Computed values

amorphous In-Ga-Zn-O (In:Ga:Zn = 5:1:6), Zn atom (bonded to 4 O at 1.93 to 2.04 Å), melt-quench model no. 4, without defects; LAK on r2SCAN geometries (remark: such values missed their lab check; a learned potential made the glass); ⁶⁷Zn NMR quadrupolar coupling parameter C_Q: -20.0 MHz